Simulation summary

Q: What does TASK give for an O vacancy near the interface of SiO2 on the polar faces of 4H-SiC (0.9 Å into the amorphous SiO2 from interface 1, the Si face, (0001), of 4H-SiC against SiO2) (remark: one site in one model; shallow levels aren't counted)?
A: The charge state stable throughout the bandgap of 4H-SiC is 0.00 e.